Within DFT (r2SCAN), FeCoIr2 (space group P4/mmm) is found to have a Bader partial charge averaged over Fe sites of 0.81 e, a Bader partial charge averaged over Co sites of 0.48 e and a Bader partial charge averaged over Ir sites of -0.64 e.

Within DFT (r2SCAN), IrZr3Hf3Sb2 (space group P-62m) is found to have a Bader partial charge averaged over Hf sites of 1.13 e, a Bader partial charge averaged over Zr sites of 1.08 e, a Bader partial charge averaged over Ir sites of -2.92 e and a Bader partial charge averaged over Sb sites of -1.86 e.

Al2ZnAu2Ca (space group P-3m1) was studied in DFT (r2SCAN), where its Bader partial charge averaged over Ca sites equals 1.45 e, its Bader partial charge averaged over Au sites equals -2.39 e, its Bader partial charge averaged over Zn sites equals 0.18 e and its Bader partial charge averaged over Al sites equals 1.57 e.

Within DFT (r2SCAN), PdCo2Y4 (space group Cm) is found to have a Bader partial charge averaged over Y sites of 1.38 e, a Bader partial charge averaged over Co sites of -1.80 e and a Bader partial charge averaged over Pd sites of -1.94 e.

Pd3Sr2Ge2 (space group C2/m) was studied in DFT (r2SCAN), where its Bader partial charge averaged over Sr sites equals 1.37 e, its Bader partial charge averaged over Pd sites equals -0.67 e and its Bader partial charge averaged over Ge sites equals -0.36 e.

polonium (Po) (space group R-3m) was studied in r2SCAN+rVV10, where its Bader partial charge averaged over Po sites equals 0.00 e.

Within r2SCAN+rVV10, SnSrGeBr6 (space group P42nm) is found to have a Bader partial charge averaged over Sr sites of 1.59 e, a Bader partial charge averaged over Sn sites of 1.23 e, a Bader partial charge averaged over Ge sites of 1.05 e and a Bader partial charge averaged over Br sites of -0.64 e.

Ti5NbFe4 (space group P4/mmm) was studied in DFT (r2SCAN), where its Bader partial charge averaged over Ti sites equals 1.22 e, its Bader partial charge averaged over Nb sites equals -0.60 e and its Bader partial charge averaged over Fe sites equals -1.38 e.